Calculated properties

r²SCAN+rVV10 run on monoclinic ordered KW1.5Mo1.5Te3 (P2_1/m) finished: bulk modulus B = 37 GPa
PBE run on ThO (Fm-3m) finished: net magnetic moment μ = 0.0 Bohr magnetons per atom
r2SCAN run on tetragonal iron osmium oxide FeOs2O6 (P4_2/mnm) finished: formation energy from the elements = -1.3 eV per atom
PBE run on tetragonal cobalt iridium oxide CoIrO4 (P-42_1m) finished: formation energy from the elements = -0.9 eV per atom
a fit to the RPA's screening (on r²SCAN's bands) run on trigonal Sr3(CN2)NCl (P3m1) finished: inverse screening length = 1.26 Å⁻¹
vdW-DF3-opt2 run on tetragonal lithium lanthanum oxide LiLaO (P4/nmm) finished: energy relative to the most stable decomposition products = 26 meV/atom, DOS at EF = 0.31 per eV per atom
r2SCAN run on rhombohedral TlMg(CO3)2 (R-3) finished: V/N = 11 A^3/atom
r²SCAN+rVV10 run on FeSbO3 (Pcca) finished: net magnetic moment μ = 0.0 Bohr magnetons per atom
PBEsol+U+V (U and V by linear response) run on Mn2GeO4 (I-42d), element: Mn finished: maximum atomic moment m_max within PBEsol+U+V = 4.09 μB
r²SCAN+rVV10 run on orthorhombic intermetallic Cs3Pd2Pb10 (Amm2) finished: formation energy from the elements = -0.2 eV per atom
a study of an altermagnet's splitting in HSE06 (with r²SCAN+U's k-mesh correction) run on monoclinic CuNiO(SO4) (C2/c) finished: HSE06 mean altermagnetic band splitting = 0.109 eV
r²SCAN+rVV10 run on monoclinic barium aluminum phosphide Ba3Al2P4 (C2/c) finished: V/N = 28 A^3/atom
HSE06 run on trigonal CoTeBr (P3m1) finished: computed electronic band gap = 1.6 eV
r²SCAN+U run on beta-Cr2P2O7 finished: mass per unit volume = 3.57 g/cc, energy relative to the most stable decomposition products = 41 meV/atom
HSE06 run on rhombohedral thallium lead molybdenum oxide Tl2PbMo2O8 (R-3m) finished: computed electronic band gap = 4.3 eV
r²SCAN+U run on triclinic copper chromium oxide CuCr2O7 (P1) finished: mass per unit volume = 3.47 g/cc